When ordered Zr<sub>0.5</sub>Ti<sub>0.5</sub>O<sub>2</sub> (Cmmm, #65) (+0.75% uniaxial strain along [010]) is calculated with PET-OMAD-S (machine-learned potential), the volume per atom is 11.6 Å3/atom. We ran PET-OMat-S+D3(BJ) (machine-learned potential) on CdZn<sub>2</sub>O<sub>3</sub> (P3m1, #156) and found that its volume per atom is 13.5 Å3/atom. We ran WC on Cu<sub>3</sub>In (P-3m1, #164) (at 2 GPa) and found that its volume per atom is 14.1 Å3/atom. We ran PET-OMat-S (machine-learned potential) on CuGa2O4 (Fd-3m) (remark: not the ground state) and found that its volume per atom is 10.8 Å3/atom.